Simulation summary

crystal, system, functional, remark, result
polar orthorhombic ZrO2 (space group 29) with cation-site Nd at 6.25% and compensating O vacancies on 1.56% of the O sublattice, "(001) film, -2% biaxial strain, one Zr30Nd2O63 SQS, lowest-barrier unconstrained switching path found, 32 f.u.", PBEsol, not checked against measurements, switching barrier 29.7 meV per formula unit
polar o-phase of ZrO2 (Pca2₁), "(101)-oriented film under -2% epitaxial (biaxial) strain, coherent polarization switching through the tetragonal phase", r²SCAN+rVV10, not checked against measurements, switching barrier 44.1 meV per formula unit; spontaneous polarization (half the charge switched along c) 58.5 μC/cm²; spontaneous polarization (normal to the film) 43.0 μC/cm²
polar orthorhombic HfO2 (space group 29) with cation-site Gd at 12.5% and compensating O vacancies on 3.12% of the O sublattice, "(001) layer under equibiaxial strain of -2%, one Hf28Gd4O62 special quasi-random cell, domain-wall-free switching through Pbcm with oxygen displaced across the cation layers", r²SCAN+rVV10, not checked against measurements, "switching barrier 187.4 meV per formula unit; energy of the reversed state relative to the start, with the dopants left in place 27.0 meV per formula unit; spontaneous polarization (half the charge switched along c) 70.2 μC/cm²"
"GaN (wurtzite), Mg content 8.33% and Zr content 8.33% of cation sites", "(0001) film with εxx = εyy = 0% in the film plane, one Ga40Mg4Zr4N48 SQS supercell, all dipoles reversed together via the layered hexagonal structure", PBEsol, not checked against measurements, "switching barrier 412.2 meV per formula unit; energy of the reversed state relative to the start, with the dopants left in place 3.0 meV per formula unit; spontaneous polarization (half the charge switched along c) 125.7 μC/cm²"
w-ZnO:Mn with Mn at 25% of cation sites, "zero pressure, single Zn36Mn12O48 SQS realization, lowest switching path found with all atoms free to move independently, 48 f.u.", LDA, "not checked against measurements; an electronic state is unsure; a structure has almost no gap, so the k-mesh may be too coarse", switching barrier 63.3 meV per formula unit
polar orthorhombic (Pca21) Hf0.5Zr0.5O2 with La on 6.25% of the cation sites and Ta on 6.25% of the cation sites, "(001) film, +2% biaxial strain, one Hf14Zr14La2Ta2O64 SQS, lowest-barrier unconstrained switching path found, 32 f.u.", PBEsol, not checked against measurements; the path passes a structure below both polar states; its saddle is one of uniform reversal, switching barrier 8.1 meV per formula unit
polar orthorhombic (Pca21) HfO2 with Mg on 6.25% of the cation sites and W on 6.25% of the cation sites, "zero pressure, single Hf28Mg2W2O64 SQS realization, lowest switching path found with all atoms free to move independently, 32 f.u.", LDA, not checked against measurements, switching barrier 48.2 meV per formula unit
Ce-alloyed polar Pca2₁ ZrO2 with Ce on 6.25% of cation sites, "(001) layer under equibiaxial strain of +2%, one Zr30Ce2O64 special quasi-random cell, domain-wall-free switching through Pbcm with oxygen displaced across the cation layers", PBEsol, not checked against measurements, "switching barrier 140.9 meV per formula unit; energy of the reversed state relative to the start, with the dopants left in place -0.1 meV per formula unit; spontaneous polarization (half the charge switched along c) 71.3 μC/cm²"
anion-substituted WZ Al0.67Sc0.33N ([As] = 2.08% of anions), "stress-free, single Al32Sc16N47As special quasirandom structure, collective polarization reversal through the hexagonal-BN-like intermediate", LDA, not checked against measurements, "switching barrier 85.1 meV per formula unit; energy of the reversed state relative to the start, with the dopants left in place 13.1 meV per formula unit; spontaneous polarization (half the charge switched along c) 105.6 μC/cm²"
"wurtzite AlN with Mg on 12.5% of the cation sites and Hf on 12.5% of the cation sites, with the dopants confined to every second basal plane", "stress-free, Al36Mg6Hf6N48 cell, uniform polarization reversal through the layered hexagonal structure", HSE06 on r²SCAN+rVV10 geometries, not checked against measurements, switching barrier 139.9 meV per formula unit
polar orthorhombic HfO2 (space group 29) with cation-site Sc at 6.25% and compensating O vacancies on 1.56% of the O sublattice, "(001) film, +1% biaxial strain, one Hf30Sc2O63 SQS, lowest-barrier unconstrained switching path found, 32 f.u.", r2SCAN, not checked against measurements; the path passes a structure below both polar states, switching barrier 34.1 meV per formula unit
polar orthorhombic (Pca21) HfO2 with Sr on 6.25% of the cation sites and Mo on 6.25% of the cation sites, "fully relaxed, one Hf28Sr2Mo2O64 SQS, uniform switching through the tetragonal P4_2/nmc structure", r²SCAN+rVV10, not checked against measurements, "switching barrier 26.9 meV per formula unit; energy of the reversed state relative to the start, with the dopants left in place -12.1 meV per formula unit; spontaneous polarization (half the charge switched along c) 51.5 μC/cm²"
"AlN (wurtzite), Mg content 16.7% and Zr content 16.7% of cation sites", "(0001) film with εxx = εyy = 0% in the film plane, one Al32Mg8Zr8N48 SQS supercell, all dipoles reversed together via the layered hexagonal structure", r2SCAN, not checked against measurements, "switching barrier 263.1 meV per formula unit; energy of the reversed state relative to the start, with the dopants left in place -5.7 meV per formula unit; spontaneous polarization (half the charge switched along c) 115.2 μC/cm²"
w-ZnS:Mg with Mg at 25% of cation sites, "zero pressure, single Zn36Mg12S48 SQS realization, lowest switching path found with all atoms free to move independently, 48 f.u.", PBEsol, not checked against measurements, switching barrier 69.7 meV per formula unit
wurtzite-type Al0.75Sc0.25N doped with beryllium on 8.33% of the cation sites and oxygen on 8.33% of the anion sites, "zero pressure, single Al32Sc12Be4N44O4 SQS realization, lowest switching path found with all atoms free to move independently, 48 f.u.", HSE06 on r²SCAN+rVV10 geometries, not checked against measurements, switching barrier 63.6 meV per formula unit
"AlN (wurtzite), Ca content 16.7% and Ti content 16.7% of cation sites", "(0001) film, +1% biaxial strain, one Al32Ca8Ti8N48 SQS, lowest-barrier unconstrained switching path found, 48 f.u.", r2SCAN, not checked against measurements, switching barrier 46.0 meV per formula unit